First-principles data

tetragonal CsRbOsO₄ [I4̄]; PBEsol; E_f: -1.4 eV atom⁻¹